{"formula": "2H-molybdenum diselenide", "case": "Cd substituting for Mo", "xc": "r2SCAN+rVV10", "shortest Cd–Se bond length, q = +1 [Å]": 2.69, "off-center displacement of Cd (charge state +1) [Å]": 0.18}